First-principles data

## isolated neutral Ar–Cu atom pair, energy: CM frame, scattering: classical, potential: repulsive part, state: lowest found
scalar-relativistic Hartree-Fock results
remark: not checked against measurements
σ$_{MT}$(E = 100 eV): 3.18 Å²
σ$_{MT}$(E = 300 eV): 1.86 Å²
σ$_{MT}$(E = 1000 eV): 0.988 Å²
σ$_{MT}$(E = 3000 eV): 0.476 Å²

## isolated neutral Ti–Ni atom pair, energy: CM frame, scattering: classical, potential: repulsive part, state: lowest found
scalar-relativistic MP2 results
remark: not checked against measurements; far from CCSD(T), as second order isn't enough
σ$_{MT}$(E = 100 eV): 2.97 Å²
σ$_{MT}$(E = 300 eV): 1.85 Å²
σ$_{MT}$(E = 1000 eV): 1.01 Å²
σ$_{MT}$(E = 3000 eV): 0.520 Å²

## isolated neutral S–Te atom pair, energy: CM frame, scattering: classical, potential: repulsive part, state: lowest found
scalar-relativistic MP2 results
remark: not checked against measurements
σ$_{MT}$(E = 100 eV): 4.45 Å²
σ$_{MT}$(E = 300 eV): 2.63 Å²
σ$_{MT}$(E = 1000 eV): 1.35 Å²

## isolated neutral Ar–Co atom pair, energy: CM frame, scattering: classical, potential: repulsive part, state: lowest found
scalar-relativistic LDA results
remark: not checked against measurements
σ$_{MT}$(E = 100 eV): 2.98 Å²
σ$_{MT}$(E = 300 eV): 1.78 Å²
σ$_{MT}$(E = 1000 eV): 0.953 Å²
σ$_{MT}$(E = 3000 eV): 0.454 Å²

## isolated neutral Ga–Rh atom pair, energy: CM frame, scattering: classical, potential: repulsive part, state: lowest found
scalar-relativistic CCSD(T) results
remark: not checked against measurements
σ$_{MT}$(E = 100 eV): 4.25 Å²
σ$_{MT}$(E = 300 eV): 2.70 Å²

## isolated neutral Cu–I atom pair, energy: CM frame, scattering: classical, potential: repulsive part, state: lowest found
scalar-relativistic LDA results
remark: not checked against measurements
σ$_{MT}$(E = 100 eV): 4.27 Å²
σ$_{MT}$(E = 300 eV): 2.79 Å²
σ$_{MT}$(E = 1000 eV): 1.57 Å²
σ$_{MT}$(E = 3000 eV): 0.830 Å²

## an isolated pair of neutral Kr and Re atoms, lowest electronic state found, classical scattering by the repulsive part of the potential, by centre-of-mass energy
scalar-relativistic LDA results
remark: not checked against measurements
σ$_{MT}$(E = 100 eV): 4.97 Å²
σ$_{MT}$(E = 300 eV): 3.20 Å²
σ$_{MT}$(E = 1000 eV): 1.81 Å²
σ$_{MT}$(E = 3000 eV): 1.00 Å²

## isolated neutral N–Si atom pair, energy: CM frame, scattering: classical, potential: repulsive part, state: lowest found
scalar-relativistic Hartree-Fock results
remark: not checked against measurements; the basis may hold a barely bound electron too tightly
σ$_{MT}$(E = 3000 eV): 0.156 Å²

## isolated neutral Ar–I atom pair, energy: CM frame, scattering: classical, potential: repulsive part, state: lowest found
scalar-relativistic Hartree-Fock results
remark: not checked against measurements
σ$_{MT}$(E = 100 eV): 5.04 Å²
σ$_{MT}$(E = 300 eV): 2.94 Å²
σ$_{MT}$(E = 1000 eV): 1.44 Å²
σ$_{MT}$(E = 3000 eV): 0.697 Å²

## an isolated pair of neutral Cu and Re atoms, lowest electronic state found, classical scattering by the repulsive part of the potential, by centre-of-mass energy
scalar-relativistic LDA results
remark: not checked against measurements
σ$_{MT}$(E = 100 eV): 4.15 Å²
σ$_{MT}$(E = 300 eV): 2.72 Å²
σ$_{MT}$(E = 1000 eV): 1.59 Å²
σ$_{MT}$(E = 3000 eV): 0.900 Å²

## isolated neutral Fe–Rh atom pair, energy: CM frame, scattering: classical, potential: repulsive part, state: lowest found
scalar-relativistic CCSD(T) results
remark: not checked against measurements; less sure, as one determinant describes the pair poorly
σ$_{MT}$(E = 100 eV): 3.68 Å²
σ$_{MT}$(E = 300 eV): 2.39 Å²
σ$_{MT}$(E = 1000 eV): 1.37 Å²
σ$_{MT}$(E = 3000 eV): 0.738 Å²

## an isolated pair of neutral Cu and Kr atoms, lowest electronic state found, classical scattering by the repulsive part of the potential, by centre-of-mass energy
scalar-relativistic ωB97M-V results
remark: not checked against measurements
σ$_{MT}$(E = 100 eV): 3.79 Å²
σ$_{MT}$(E = 300 eV): 2.38 Å²
σ$_{MT}$(E = 1000 eV): 1.35 Å²
σ$_{MT}$(E = 3000 eV): 0.693 Å²